Computed values

(101) surface of α-cristobalite SiO<sub>2</sub> with 4.9 Q³ silanols/nm², band of the bend of OH bonded to Ru and Si (one mode per cell) at the reacting site after the step O-Ru(C5H5)(CO)2* + H2O → O-Ru(OH)(CO)2* + CpH (earlier: RuCpEt(CO)2 binds at O-H and loses Et as C2H6), 1.6 nm² cell; GGA-PBEsol (remark: such values missed their lab check in r2SCAN+rVV10; the product may have lower forms); harmonic wavenumber: 1048 cm-1